## ZrGeTe4 [Cmc21, no. 36], element: Te
r2SCAN results
average Te 3d5/2 screening shift: 0.70 eV